compound; symmetry; case; functional; computed band gap Eg [eV]
Sb6Se4Te5; C2/m; -; HSE06+D3(BJ); 0.15
fluorite PaO₂(1 1 0) surface; -; 9.5 Å thick; HSE; 0.00
ZrSn₄S₁₀; C2/m; -; DFT-LDA; 0.55
Ca₂HgI₄; R-3m; two-dimensional structure, 1 ML; HISS+SOC; 4.19
FrLiZnPo2; I-4m2; -; HISS; 1.53
Hg3STe2; Imm2; (100) surface, 6.7 Å film; r²SCAN+D4; 1.06
LaIr₂GeSi(1 0 0) surface; I4mm; 8.3 Å thick; HISS; 0.00
BaSrSI₂; P1; -; HSE06+D3; 3.84
SrCu₃Ge₂(1 1 0) surface; C2/m; 11.6 Å thick; HSE; 0.00
FeCo₅(1 1 0) surface; P4/mmm; 6.9 Å thick; HSE; 0.00
YScCSe(11-20) surface; P6₃mc; 9.0 Å thick; HSE; 0.97
SrRuGa; -; thin film exposing the (101) face, ≈8-Å-thick layer with the outermost Ga substituted by Al, indices in the ordered crystal's lattice basis; GGA-PBEsol; 0.00
Mg₃CuAl₃Ge₂(10-10) surface; P-62m; 17.4 Å thick; r²SCAN-L; 0.00
Fe3Co3Pt2; Fmmm; -; GGA-PBEsol; 0.00
Ge₃Si₅; I-42m; -; HSE; 1.06
AgGa₂AsSe₂(1 0 0) surface; I-4m2; 6.0 Å thick; vdW-DF3-opt2; 0.00
Sr₄Ag₄TeS₃Br₄; I4mm; -; HSE; 1.69
ZrMnZn₃Cu; R3m; -; HSE; 0.00
Ag₄In; R-3m; -; HSE; 0.00
RbKCd₂P₂; P-3m1; -; CAM-B3LYP; 3.43
GaAl₄P₂Sb₃; Cm; -; HSE; 1.41
Hf₂CBi(11-20) surface; P6₃/mmc; 8.5 Å thick; HSE; 0.00
Na₂Li₂SrP₂; R-3m; -; HSE; 1.78
Zr2Ti3Ge4; P21/c; (010) surface, 13.8 Å film; HSEsol; 0.00
Sc3Pd2Cu; P4/mmm; -; HSE; 0.00
Cs₂MnBr₆; -; thin film exposing the (111) face, ≈12-Å-thick layer with the outermost Cs substituted by K, indices in the ordered crystal's lattice basis; HSE; 1.37
CoTi2Se4; C2/m; (110) surface, 10.0 Å film; vdW-DF-cx; 0.00
In₂Ga₃P₄As; Imm2; -; HSE; 1.77
Ba₂SeTe; Pmmn; -; HSE; 2.41
InGa3Se4; P2/m; sheet, 2 layers; rVV10; 0.91
RbCoBiCl6; P312; (11-20) surface, 6.7 Å film; HSE; 4.15
YTiCu6; Pmm2; -; HSE; 0.00